Simulation summary

r2SCAN meta-GGA predicts that KLiZnTe2 (I-4m2) has a theoretical band gap of 2.03 eV.
HISS predicts that BaSrPdAg (F-43m) has a near-Fermi-level density of states (DOS, window half-width ≈ 0.2 eV) of 0.496 states/eV per atom, a Fermi velocity averaged over the Fermi surface of 5.810 10⁵ m/s, a G_VRH of 12.08 GPa, a Young's modulus E in the Hill approximation of 31.92 GPa, an elastic stiffness coefficient c11 of 53.56 GPa and an elastic stiffness coefficient c12 of 17.94 GPa.
r2SCAN meta-GGA gives BaC2 (C2/c) a mean atomic volume of 23.4 Å³/atom.
r2SCAN meta-GGA gives AlP (P4_2/mnm) (-1.5% uniaxial strain along [001]) an average lateral strain of 0.470 %.
HSE12 predicts that ordered Ta0.75Nb0.25CoGe (P-43m) (+1% uniaxial strain along [110]) (remark: without LO-TO splitting) has a highest phonon wavenumber at q = 0 (without LO–TO splitting) of 327 cm-1.
WC predicts that YNi2Ga2C (P4/mmm) (remark: doubtful: it includes the strain energy of another functional's geometry) has a ΔH_f of -0.35 eV per atom.
MACE-MPA-0+D3(BJ) (machine-learned potential) gives chalcopyrite CuAlTe2 (-3% biaxial strain in the (100) plane) (remark: without LO-TO splitting) a highest phonon wavenumber at q = 0 (without LO–TO splitting) of 317 cm-1.
MN12-SX gives Na2PtSe2 (Cmc21) (+2.4% uniaxial strain along [010], other dimensions held) a theoretical band gap of 1.96 eV.
DFT (PBEsol) predicts that ordered BaZrAs0.5P0.5 (Imma) has a minimum optical phonon frequency ω_min at the Γ point (imaginary modes negative) of 57.51 cm-1.
BEEF-vdW gives Sr2IrRuFe2Ge4 (C222) a ΔH_f of -0.38 eV per atom.
r2SCAN meta-GGA gives NaScTe2 (R-3m) a mean atomic volume of 29.0 Å³/atom.
DFT-LDA gives ordered MgSe0.25Te0.75 (R3m) a mean atomic volume of 31.2 Å³/atom.